Simulation summary

Crystal  Space group  Case  Theory  Result
Bi6O8S  R-3  -  HSE06 hybrid DFT  calculated electronic band gap 2.77 eV
CsRbCaH4  Cmcm  -  DFT (PBEsol)  ΔHf -0.36 eV/atom
BaNbP2  R-3m  -  LAK  electronic density of states near the Fermi level (within about 0.2 eV) 0.593 states/eV per atom; Fermi-surface average of vF 3.894 10⁵ m/s
Ag2SnSe2Te  Cmc21  under 1 GPa  GAM  volume 32.1 Å³/atom
BaCuBiS3  P21/m  +0.75% uniaxial strain along [010]  DFT (PBEsol)  conduction-band effective mass 0.39 mₑ
C8H18N2O4  C2/m  -  rVV10  conduction-band effective mass 2.52 mₑ
Cd3BeS2Te2  Pm  -1.5% (001) biaxial strain  LC-ωPBE  calculated direct gap Eg,dir 6.086 eV
BaCuGa3  I4mm  +0.8% (001) biaxial strain  r2SCAN meta-GGA  out-of-plane strain ε⊥ for the (001) orientation -0.855 %